Computed values

SiF$_{2}$(ads) → SiF(ads) + F(ads) on Mo(110) at an O precoverage of 10.7 nm⁻², 1.12 nm² cell by optB88-vdW//rev-vdW-DF2 (remark: the same calculation in rev-vdW-DF2 missed its lab check on clean surfaces' barriers; the layer has a lower arrangement that the search missed; the layer rearranges into a higher form than its reference, and a lower one may exist) → E$_{a}$,rev (from separately adsorbed products) 1.09 eV, difference in gas-referenced transition-state energy between the covered and clean surfaces (covered − clean) 1.18 eV